Computed values

K2HgTe2 (potassium mercury telluride) in I4/mmm | r2SCAN+D3(BJ) | hole mass (harmonic mean over directions): 0.780 m_e | median energy of the optical transitions: 4.764 eV
calcium nitride bromide (Ca2NBr) in R3m | v2-sregTM (remark: doubtful) | hole mass (harmonic mean over directions): 2.858 m_e
HgCd2ZnS3Se in Pm | PBEsol | hole mass (harmonic mean over directions): 0.171 m_e | shear modulus (Hill average): 18.94 GPa | Young's modulus (Hill average): 51.46 GPa | highest zone-centre vibration of the computed cell: 295.8 cm⁻¹ | energy of mixing from Cd3HgS3Se and Zn3HgS3Se in the Pm structure: 9.485 meV/atom | Poisson's ratio (Hill average): 0.359
BiInS3 (bismuth indium sulfide) in Cmc21 | r2SCAN+D3(BJ)-ATM+SOC | hole mass (harmonic mean over directions): 0.757 m_e
AuGaSe2 (gold gallium selenide) in P42/m | LDA (remark: doubtful: it relaxed to a cell whose proportions differ from the given one's by over 8%) | hole mass (harmonic mean over directions): 0.518 m_e
MgCd2BeSe4 (magnesium cadmium beryllium selenide) in Pm | LDA | hole mass (harmonic mean over directions): 0.298 m_e
AlAgSeTe in I212121 | r2SCAN | hole mass (harmonic mean over directions): 0.488 m_e | shear modulus (Hill average): 17.13 GPa | Young's modulus (Hill average): 46.20 GPa | Poisson's ratio (Hill average): 0.348 | longitudinal speed of sound in a polycrystal: 3.781 km/s
Zn3CdSeTe3 in Amm2 | PBEsol | hole mass (harmonic mean over directions): 0.176 m_e | shear modulus (Hill average): 21.58 GPa | Young's modulus (Hill average): 56.71 GPa | Poisson's ratio (Hill average): 0.314 | longitudinal speed of sound in a polycrystal: 3.732 km/s
Pb3HgS2Te2 in Cm | HSE06 | hole mass (harmonic mean over directions): 0.746 m_e
Li2GaAlSe4 (lithium gallium aluminum selenide) in I-42m | r2SCAN+D4+SOC | hole mass (harmonic mean over directions): 0.559 m_e
intermetallic OsIn3 in P42/mnm | PBEsol | hole mass (harmonic mean over directions): 0.917 m_e
SrCa2NAs in P4/mmm | r2SCAN | hole mass (harmonic mean over directions): 0.232 m_e